Computed values

We ran PBEsol on HSE06 geometries on a vanadium dopant on a Hf site in monoclinic hafnium dioxide (Q = -1, S = 1, ~C1) and found that its sum of Hf atomic spin populations is 0.04 electrons, its sum of O atomic spin populations is 0.12 electrons and its sum of V atomic spin populations is 1.83 electrons.